We ran DD-PBE0 on HSE06 geometries on a defect pair of a Mg-on-Zr substitution and a F-on-O substitution in m-zirconia (charge 0, spin 1/2, on the O site with 3 Zr at a mean 2.09 Å, about C1 symmetry, nucleus: O with 1 Mg at 2.18 Å and 2 Zr at 2.20 to 2.25 Å, with the most spin) (remark: this charge is never the stable one) and found that its isotropic ¹⁷O hyperfine coupling a is -40.1 MHz, its axial ¹⁷O hyperfine coupling b (A∥ = a + 2b) is -125 MHz, its quadrupole coupling eQVzz/h of ¹⁷O is -14.9 MHz and its net spin on the atom (in its Voronoi cell) is 0.857 electrons.

When F on O's site next to Y on Hf's site in HfO2 (Pca21) (charge -1, spin 1/2, on the O site with 3 Hf at a mean 2.10 Å, about C1 symmetry, nucleus: O with 4 Hf at 2.12 to 2.21 Å, 2.13 Å from the atom with the most spin) is calculated with DD-PBE0 on HSE06 geometries (remark: this charge is never the stable one; the electron may be partly the host's own), the isotropic ¹⁷O hyperfine coupling a is -10.2 MHz, the axial ¹⁷O hyperfine coupling b (A∥ = a + 2b) is -7.42 MHz, the quadrupole coupling eQVzz/h of ¹⁷O is 0.84 MHz and the net spin on the atom (in its Voronoi cell) is 0.096 electrons.

When a defect pair of a vacancy on the O sublattice and a Zn-on-Ga substitution in β-gallium oxide (charge 0, spin 1/2, on the O site with 3 Ga at a mean 1.91 Å and the Ga site with 6 O at a mean 2.00 Å, about C1 symmetry, nucleus: O with 3 Ga at 1.88 to 2.03 Å and 1 Zn at 2.16 Å, 4.27 Å from the atom with the most spin) is calculated with PBEsol on HSE06 geometries (remark: this charge is never the stable one), the isotropic ¹⁷O hyperfine coupling a is -23.8 MHz, the axial ¹⁷O hyperfine coupling b (A∥ = a + 2b) is -1.53 MHz, the quadrupole coupling eQVzz/h of ¹⁷O is -3.11 MHz and the net spin on the atom (in its Voronoi cell) is 0.013 electrons.

When a defect pair of an O self-interstitial and a Ge-on-Y substitution in cubic yttrium oxide (Ia-3) (charge 0, spin 1/2, on the Y site with 6 O at a mean 2.28 Å, about C1 symmetry, nucleus: O with 1 Ge at 1.81 Å and 3 Y at 2.33 to 2.44 Å, 4.92 Å from the atom with the most spin) is calculated with r2SCAN on HSE06 geometries (remark: this charge is never the stable one; in a test radical the isotropic part was over 25% off the all-electron value), the isotropic ¹⁷O hyperfine coupling a is -5.87 MHz and the axial ¹⁷O hyperfine coupling b (A∥ = a + 2b) is -3.30 MHz.